First-principles data

Compound & Symmetry & Functional & Mean distance between the selenium site and the 3 closest atoms [Å] \\
\hline
Sr2MnZnO2Se2 & Cm & r2SCAN meta-GGA & 2.528 \\
BiSeI & C2/m & r2SCAN+D3(BJ) & 2.808 \\